| compound | space group | case | theory | remark | result |
|---|---|---|---|---|---|
| diamond cubic Si | Fd-3m | Mn migration by the interstitial mechanism, path: the lowest for long-range travel, charge +1 | GGA-PBEsol | the same calculation in r2SCAN missed its lab check | lowest principal component of the activation elastic dipole tensor, transition state minus the orientation average of the ground state (positive if the crystal expands) 2.9 eV; middle eigenvalue of ΔP = P_saddle − ⟨P_ground state⟩, with ⟨ ⟩ the average over orientations (positive for lattice expansion) 4.1 eV; largest principal value of the saddle-point elastic dipole tensor relative to the orientationally averaged ground-state dipole tensor (positive for lattice expansion) 6.1 eV |
| SiH3(NMe2) adsorbed on fluorinated β-Ga2O3(010), with 2.9 terminal F and 8.7 bridging F per nm² | - | coverage 0.73 per nm², intact | r²SCAN+rVV10 | the surface is metastable, as it has a lower form | shortest interfacial N-Ga bond, adsorbate N to substrate Ga 2.03 Å; shortest interfacial Si-F bond, adsorbate Si to substrate F 1.78 Å; shortest interfacial H-Ga bond, adsorbate H to substrate Ga 1.72 Å; largest change in Si-H bond length on adsorption 0.153 Å; largest change in Si-N bond length on adsorption 0.144 Å; largest change in C-N bond length on adsorption 0.046 Å |
| AlN | - | Li-for-Al substitution, charge -2, no free-carrier scattering, 1e20 defects/cm³ | r²SCAN + T-matrix and Boltzmann transport | this method missed its lab check on dopants that give free carriers | average inverse relaxation time for phonon-defect scattering at 2 THz (mass term only) 0.059 ns⁻¹; average inverse relaxation time for phonon-defect scattering at 3 THz (mass term only) 0.28 ns⁻¹; average inverse relaxation time for phonon-defect scattering at 4 THz (mass term only) 0.86 ns⁻¹; average inverse relaxation time for phonon-defect scattering at 6 THz (mass term only) 4.1 ns⁻¹; average inverse relaxation time for phonon-defect scattering at 8 THz (mass term only) 21 ns⁻¹; average inverse relaxation time for phonon-defect scattering at 12 THz (mass term only) 81 ns⁻¹ |
| Cu₂LuSi₂ | I4/mmm | r2SCAN structure | LAK | - | specific Sharvin conductance, (001) plane 0.380 ×10¹⁵ S/m²; specific Sharvin conductance, (100) plane 0.418 ×10¹⁵ S/m²; specific Sharvin conductance, (110) plane 0.400 ×10¹⁵ S/m²; specific Sharvin conductance, (101) plane 0.415 ×10¹⁵ S/m²; specific Sharvin conductance, (111) plane 0.399 ×10¹⁵ S/m² |
| CpH adsorbed on Ni/Si-terminated NiSi(111) | - | - | detailed balance with unit sticking on rev-vdW-DF2 | this method missed its lab check on binding energies | log10(kd/s⁻¹) for desorption at 200 °C -1.5; log10(kd/s⁻¹) for desorption at 300 °C 2.1; log10(kd/s⁻¹) for desorption at 400 °C 4.6 |
| reaction CHFClI(g) → CHFI(g) + Cl(g) | - | - | B2GP-PLYP-D3(BJ)//ωB97X-D3(BJ) | not checked against measurements | D_0 3.33 eV |
| wurtzite GaN | P63mc | Ge on N's site, net spin 0 μB at charge +5 and 1 μB at charge +4, in a metastable form at charge +4 | HSE | it has rearranged away from the named sites; the same atoms are lower as another defect; one charge is never the lowest (negative U); an unsure charge correction | transition level ε(4+/5+) measured from the VBM 0.87 eV; transition level ε(4+/5+) measured down from the CBM 2.34 eV |
| reaction Mo((CH3)3CN)2(N(CH3)2)2* → Mo((CH3)3CN)(N(CH3)2)2* + (CH3)3CN* on Mo(110) precovered with 4.6 O per nm² | - | 1.75 nm² cell | rev-vdW-DF2 | - | TS Mo···N distance (bond cleavage) 3.55 Å; abs(ν_imag) at the TS, rigid slab 65 cm-1; net Bader charge of the adsorbate at the transition state -1.36 e; zero-point energy correction to the forward activation energy 0.00 eV |
| reaction Au(N₂)(g) + e⁻ → Au⁻(g) + N₂(g) | - | - | PBE0-D3(BJ)//ωB97X-D3(BJ) | not checked against measurements | thermochemical onset at 0 K -2.02 eV |
| clean TiN(100) | - | C atom (bonded to 3 H and Si; one of 3 alike) of intact adsorbed SiMe3Cl, coverage 0.86 per nm² | PBEsol ΔSCF on r²SCAN+rVV10 geometries | not checked against measurements; at best metastable, as a reacted form is lower; the hole is probably overscreened in this small cell | chemical shift of the carbon 1s binding energy relative to C with 3 H and one Si as neighbours in chlorotrimethylsilane vapour, with the surface's pre-adsorption work function added -1.60 eV |
| [Si(C₂O₄)(OH)₄]2- (solvent: water) | - | octahedral, singlet, ligand bound by 2 carboxyl O; ligand, in any protonation state: oxalate | B3LYP-D4/C-PCM with no outer waters | - | r(O–H) for the most positive H 0.966 Å; vibrational ZPE 218.4 kJ mol⁻¹; Si coordination number 6 |
| one Ga atom incorporated in the a-SiC:H network with 42% H | - | mean over cells' lowest sites | HSE06 on r²SCAN geometries | not checked against measurements; the glass is a bond-switching model | transition level ε(0/+) measured from the VBM 1.70 eV |
| BP | F4̄3m | vacancy-type Frank partial dislocation, Burgers vector 1/3⟨111⟩, line along ⟨110⟩, fault plane (111), lowest core structure found, dipole array with cores 13 Å apart | HSE06 on r²SCAN geometries | not checked against measurements; a split core, whose energy depends on the cell | total energy per unit length of dislocation line, E_core + Eel + ESF, B/P core average 1.863 eV/Å |
| ordered Hf₀.₅Zr₀.₅O₂ | Pc | Al-for-Zr substitution complexed with interstitial H, polar orthorhombic phase, Hf and Zr in alternate (001) planes, charge -2, C1 symmetry, local vibrational mode: the highest of 3 | PBEsol at r²SCAN's lattice | - | ω_harm (96-site cell, 1 k-point) 1436 cm-1 |
| wurtzite GaN with Zn on 25% of the cation sites and Si on 25% of the cation sites | - | stress-free, one quasi-random Ga24Zn12Si12N48 cell | r²SCAN | not checked against measurements | a 3.140 Å; lattice constant c 5.109 Å |
| adsorbed Au atom on suspended single-layer penta-PdS₂ | - | - | r²SCAN+rVV10 | such values missed their lab check | transition level ε(0/+) measured from the VBM -0.09 eV; transition level ε(0/+) measured down from the CBM 1.53 eV; ε(+1/0) − E_vac -5.85 eV; transition level ε(-/0) measured from the VBM 1.05 eV; transition level ε(-/0) measured down from the CBM 0.39 eV; ε(0/-1) − E_vac -4.70 eV |